Simulation summary

Crystal; Symmetry; System; Theory; Remark; Result
hexagonal HfPtAl; P-62c; r2SCAN-relaxed structure; r2SCAN with spin–orbit coupling; -; Fermi velocity averaged over the Fermi surface 2.64 ×10⁵ m/s
gas-phase reaction Rh(hfac)(CO)2 → Rh(hfac)(CO) + CO; -; hfac: hexafluoroacetylacetonate; rev-vdW-DF2//PBE0-D3(BJ); not checked against measurements; reaction enthalpy at 298 K 231.6 kJ mol⁻¹
4H-SiC; -; substitutional tantalum on the silicon site (Ta_Si), ground-state structure at each charge state q; HSE06; "a charge isn't stable at this strain; not checked against measurements"; "ΔE_form (-2% biaxial strain, (001) plane, q = -1, EF at VBM) 577 meV; change in defect formation energy at -1% strain under uniaxial stress along [100] for charge state -1, most favorable orientation, Fermi level at the VBM 60 meV"
non-crystalline silicon oxycarbide containing 9 atom % C but no H (simulation cell Si42C10O64); -; reaction Si-C + H2 → Si-H + H-C of one molecule with one Si-C bond, scission of one typical 1.89 Å bond, first shell of attacked Si: 2 O + 2 C, of departing C: 4 Si, Si–C–Si angles involving this bond 84°, 103° and 112°; rev-vdW-DF2 on r2SCAN+rVV10 geometries; "the same calculation in r2SCAN+rVV10 missed its lab check on reaction energies; the glass is a bond-switching model"; energy change on reaction, starting from the free gas and the gas-free glass (negative when favoured) 0.73 eV
O at the coincidence interface of Ru(0001) with two sheets of graphene; -; most stable interstitial site, one solute atom per 0.82 nm², matched at 13:16 surface cells, rotated by 13.9°, graphene strained by -1% and -1%; r2SCAN+rVV10; "not checked against measurements; an idealized interface, with no sites tried inside the graphene"; impurity segregation energy, bulk Ru interstitial site as zero (negative = exothermic segregation) -2.98 eV
the reaction NbI5* + SiI3* → NbI4* + SiI4* on Si-terminated NbSi2(10-12); -; -; r2SCAN+rVV10//rev-vdW-DF2; "the same calculation in rev-vdW-DF2 missed its lab check; close to its periodic image, so may depend on the cell's size; further bonds break past the saddle"; activation barrier with respect to the separately adsorbed reactants 0.57 eV
amorphous InGaZnO4 (a-InGaZnO4); -; "In atom (bonded to 6 O; 3.95 Å from the defect) at an O vacancy (charge 0; the missing O was bonded to 1 In, 1 Ga and 2 Zn; nearest metals In at 1.7 Å, Ga at 1.7 Å, Zn at 2.4 Å, Zn at 2.8 Å and In at 3.6 Å)"; LAK on r2SCAN geometries; "such values missed their lab check, which had only other elements; a learned potential made the glass"; indium-115 quadrupolar coupling C_Q 144 MHz
zinc-blende AlAs; F-43m; Li on Al's site, charge -2, no free-carrier scattering, 1e20 defects/cm³, 300 K, relaxation-time approximation; HSE06 (partly with r2SCAN force constants) + T-matrix and Boltzmann transport; "the same calculation in r2SCAN missed its lab check on dopants that give free carriers; the defect's scattering is probably a little low; the change in the bonds probably reaches beyond the atoms calculated"; "phonon frequency at 50% cumulative lattice thermal conductivity 1.6 THz; phonon MFP at 50% thermal conductivity accumulation 420 nm"
gaseous GaH3(thf)⁺; -; doublet, cation of: trihydrido(tetrahydrofuran)gallium; ωB97X-D3(BJ); -; "stockholder (Hirshfeld) charge on Ga 0.54 e; algebraically smallest Hirshfeld (stockholder) charge on one hydrogen atom bound solely to the central gallium -0.06 e; most positive Hirshfeld partial charge on a single terminal H at the Ga centre 0.03 e; Hirshfeld charge on the tetrahydrofuran ligand 0.46 e; Hirshfeld spin population ρ_spin(Ga) 0.31; minimum Hirshfeld spin population on a terminal H atom bonded to the central Ga -0.01"
amorphous SiO2 surface bearing 4.1 OH groups per nm²; -; "reaction Mo(CO)6 → Mo(CO)5* + CO at a full inhibitor layer of 2,2,6,6-tetramethyl-3,5-heptanedione (enol) (bound by Hthd + OH* → C11H19O2* + H2O; 1.4 per nm²), less one molecule per cell,, 1.45 nm² surface unit cell, gas-phase pressure of 10 Pa"; transition-state theory on r2SCAN+rVV10; "not checked against measurements; one patch of a glass that a learned potential made; the slab has a lower form; with estimated vibrations"; "Arrhenius activation energy for desorption of the gaseous product at 250 °C 0.18 eV; log₁₀ of the Arrhenius prefactor for desorption of the gaseous reaction product, in s⁻¹, at 250 °C 13.5; log10 k in s⁻¹ for the product desorption step at 250 °C 11.8"
clean C54-TiSi2(001); -; "C atom (bonded to 3 H and C; 2.7 Å above the adsorbate-free surface's top heavy atom) of intact adsorbed AlEt3, θ = 0.64 nm⁻²"; RPBE ΔSCF on r2SCAN+rVV10 geometries; "its lab check passed, but had no case like this; the thin slab distorts; the surface is metastable, as it has a lower form"; C 1s binding energy (referenced to the Fermi level, calibrated to one measured line) 284.95 eV
uncovered NiAl(110) compared with amorphous SiO2 having an OH density of 4.1 nm⁻²; -; initial uptake of MoCl5 with no inhibitor, partial pressure of the precursor: 10 Pa; transition-state theory on r2SCAN+rVV10 (no better than guessing on published processes); "this method missed its lab check on sticking probabilities; first steps on ideal surfaces, not a film's selectivity; one patch of a glass that a learned potential made; the slab has a lower form; this approach missed its lab check on selectivity; uptake on NiAl(110) may be too high; uptake on SiO2 may be too low"; "log₁₀ of the uptake selectivity ratio, NiAl(110) over SiO2, at 250 °C 1.0; log₁₀ of the uptake selectivity ratio, NiAl(110) over SiO2, at 400 °C 1.8; log₁₀ of the uptake selectivity ratio, NiAl(110) over SiO2, at 550 °C 2.2"
clean (110) facet of Mo; -; "reaction MoCp2H2 → MoH(C5H5)2* + H* (MoCp2H2 = bis(cyclopentadienyl)dihydridomolybdenum) at a full inhibitor layer of (dimethylamino)trimethylsilane (bound by SiMe3(NMe2) → SiC5H14N* + ½ H2; 2.0 per nm²), 1.54 nm² surface unit cell, gas-phase pressure of 10 Pa"; transition-state theory on rev-vdW-DF2//r2SCAN+rVV10; "not checked against measurements; from a constrained structure, not a true saddle; the inhibitors move aside, over an unknown barrier; the top may be a constrained point on the way into the layer; with estimated vibrations"; "log10(net TOF / s⁻¹) at 150 °C, without competing reactions -7.2; log10(net TOF / s⁻¹) at 250 °C, without competing reactions -6.1; log10(net TOF / s⁻¹) at 350 °C, without competing reactions -5.2"
dissociation of an isolated GeFI2 molecule into GeFI and I⁻ upon capture of a free electron; -; -; ωB97M-V//ωB97X-D3(BJ); not checked against measurements; thermochemical threshold Eth(0 K) -2.21 eV
amorphous Ga-Zn oxide (Ga:Zn = 1:1); -; "Zn atom (bonded to 4 O; 3.17 Å from the defect) at an O vacancy holding one H (charge -1; as H on metal; the missing O was bonded to 3 Ga; nearest metals Ga at 1.8 Å, Ga at 1.9 Å, Ga at 2.3 Å, Zn at 3.1 Å and Zn at 3.2 Å)"; HSE06 on r2SCAN geometries; "such values missed their lab check; a learned potential made the glass; metals trap two of the electrons, and in HSE06 such forms are almost never as stable as charge +1"; ⁶⁷Zn quadrupolar coupling constant C_Q -22.5 MHz
surface-hydroxylated (0001) α-Al2O3 (areal density of bridging OH = 15.3 nm⁻²); -; "O atom (in Cl2HHfO; bonded to H and Hf; accepting an H bond from O) of the adsorbed product of the step O-HfCl3* + H2O → O-HfCl2(OH)* + HCl (earlier: HfCl4 binds at O-H and loses Cl as HCl), θ = 0.73 nm⁻²"; PBEsol ΔSCF on r2SCAN+rVV10 geometries; "its lab check passed, but had no case like this; the product may have lower forms"; "O 1s core-level binding energy (CLBE, from the surface's pre-adsorption vacuum level, aligned to one measured peak) 535.83 eV; O 1s BE shift from the substrate signal 1.49 eV"